DFT results

According to ωB97X-D3(BJ), gaseous Al(CH2SiMe3)Cl2⁺ (doublet, rearranged, cation of: dichloro(trimethylsilylmethyl)aluminium) has a charge on the Al atom from Hirshfeld population analysis (HPA) of 0.50 e, a q$_{Hirshfeld}$ per Cl atom of -0.12 e, a Hirshfeld ρ$_{s}$(Al) of 0.10 and an integrated spin density on each Cl atom (Hirshfeld partitioning) of 0.04.
At the ωB97X-D3(BJ) level, gaseous AlH(nBu)⁻ (singlet, anion of: butylhydridoaluminium) shows a charge on the Al atom from Hirshfeld population analysis (HPA) of -0.29 e, a Hirshfeld charge of the lone H atom attached to the central Al atom of -0.26 e and a Hirshfeld charge on the butyl ligand of -0.45 e.
According to ωB97X-D3(BJ), gaseous AlMe(NHMe)⁺ (singlet, cation of: methyl(methylamido)aluminium) has a charge on the Al atom from Hirshfeld population analysis (HPA) of 0.96 e, a Hirshfeld charge on the CH₃ ligand of 0.04 e and a Hirshfeld charge on the methylamido ligand of 0.01 e.